DFT results

At the DFT-PBEsol level, Mg5CaSe6 (C2/m, no. 12) (+1% equibiaxial strain in (100), other strain components zero) shows a total (electronic + ionic) dielectric constant of 19.0.

At the BEEF-vdW level, TiAs2S6 (R3, no. 146) (+1.5% equibiaxial strain in (0001)) (remark: without LO-TO splitting) shows a highest Γ-point phonon frequency of 369 cm⁻¹.

According to DFT-r2SCAN, Nb4CN (C2/m, no. 12) has a ⟨d⟩ from the Nb site to its 3 NNs of 2.184 Å.

At the DFT-r2SCAN level, SnZn2Ba (R-3m, no. 166) (remark: doubtful) shows a Drude ħω_p (c-axis component) of 3.754 eV.

At the PET-OMat-S (machine-learned potential) level, Ru5NiPt2 (I4/mmm, no. 139) shows an E_form of 0.12 eV atom⁻¹.

According to DFT-HSE06, Ag2Zn2CaBa (P-3m1, no. 164) has a bulk modulus of 34 GPa.

At the DFT-HSE06 level, Ba4N2HBr (R-3m, no. 166) shows an E_form of -0.91 eV atom⁻¹.

At the DFT-PBEsol level, Ag2CdSiS4 (Pmn21) (+2.4% biaxial strain in the (010) plane, other dimensions held) shows a lowest optical phonon frequency at Γ (imaginary shown as negative) of 36.62 cm⁻¹.

According to HISS, MoPt2Cu (Pmmm) has an atomic volume of 14.1 Å³ per atom.

At the LC-ωPBE level, InCa2O3Cl (P4/nmm, no. 129) shows a theoretical direct gap E_g,dir of 10.23 eV.

At the MACE-MPA-0 (machine-learned potential) level, Cd7S3Te4 (Imm2, no. 44) shows a lowest optical phonon frequency at Γ (imaginary shown as negative) of 23.16 cm⁻¹.

At the HISS level, beta-aluminum titanate (Cmcm, no. 63) (+2% uniaxial deformation along [001]) shows a theoretical direct gap E_g,dir of 5.842 eV.